Computed values

Calculations on Cd4S2TeSe (I-42m, no. 121) with LDA yield a v_t (polycrystal) of 1.677 km/s and a Θ_D (elastic) of 187.9 K.
With PBEsol, we obtain for PtCu2 (P21/m, no. 11) a mean atomic volume of 12.8 Å³ per atom.
Calculations on an In substitutional on Ge in GeSi2N4 (Imma, no. 74) (1 in 4) with LAK (remark: doubtful: the moment doesn't fit the electron count, so bands are partly filled on this k-mesh) yield a net magnetic moment of the simulation cell (spin only) of 0.511 Bohr magnetons and a maximum atom-resolved spin moment of 0.078 Bohr magnetons.
With PBE+D3(BJ), we obtain for a Ga substitutional on Si (site 1 of 5) in SnSi5C6 (P3m1, no. 156) (1 in 15) (remark: doubtful) a net magnetic moment of the simulation cell (spin only) of 0.021 Bohr magnetons and a maximum atom-resolved spin moment of 0.002 Bohr magnetons.
Calculations on the (010) facet of TaNb2C3 (Immm, no. 71) (4.5 Å film) with PBE yield an average distance from each atom to its closest neighbor of 2.145 Å, a vertical distance between the film's topmost and bottommost nuclei of 2.272 Å and a shortest interatomic contact of 2.116 Å.
With r2SCAN+D3(BJ), we obtain for a sheet of 1T-HfSe2 (P-3m1) (1 layer) a cleavage energy of 0.33 J m-2.
Calculations on the (110) surface of CrTi3ZrN5 (I4mm) (8.6 Å film) with PBEsol yield a density of states within about 0.2 eV of the Fermi energy of 0.383 states/eV per atom, a degree of spin polarisation around E_F of -5.90 % and a maximum atom-resolved spin moment of 2.411 Bohr magnetons.
Calculations on the (110) facet of α-ThSiO4 (7.6 Å film) with r2SCAN+SOC (remark: doubtful: it includes the strain energy of another functional's geometry) yield a surface energy of 1.26 J m-2.